Simulation summary

At the r²SCAN level, CuPd14W (P4/mmm) shows an unscreened Drude plasma energy of 3.88 eV, a minimum Drude plasma frequency over polarization directions of 3.33 eV, a lowest plasmon energy of 8.12 eV, a Q_LSP (−ε′/ε″) at 633 nm of 0.69, a fraction of incident sunlight absorbed by an opaque specimen of 28 % and a fraction of daylight transmitted by a 10-nm-thick film of 18 %.
According to r²SCAN, C3PZr4 (P63/mmc) has a bare plasma frequency ωpl of 3.72 eV, an RMS Fermi velocity of 6.43 ×10⁵ m/s, a ρ0λ product of 22.9 ×10⁻¹⁶ Ω m², a lowest free-carrier plasma energy of 1.60 eV, a ħω_p (max) of 4.41 eV and a figure of merit ρλ along the optimal transport axis of 16.2 ×10⁻¹⁶ Ω m².
At the r²SCAN+rVV10 level, CmH2Cl (P-3m1) shows an electron DOS effective mass of 7.0 mₑ, a conduction-band effective DOS at room temperature of 4.6e+20 cm⁻³, a splitting between the lowest CB and the next like-spin CB of 0.01 eV, a mh* of 0.54 mₑ, a hole DOS mass mdh of 1.3 mₑ and a Nv at room temperature of 3.8e+19 cm⁻³.
According to r²SCAN+rVV10 shifted to the HSE06 gap, As2CdRb2Yb (P-4m2) has a calculated E_onset − Eg of 0.04 eV, a direct absorption edge (α = 10 μm⁻¹) of 1.47 eV, an optical absorption coefficient for vertical transitions at a wavelength of 589 nm of 14 per μm and a limiting efficiency of a 0.5-micrometre-thick solar cell based on the direct absorption spectrum of 27.4 %.